Computed values

DFT-r2SCAN predicts that CuZn2GaSe4 (No. 160) (+2% biaxial strain in the (0001) plane) has a volume of 23 Å³/atom.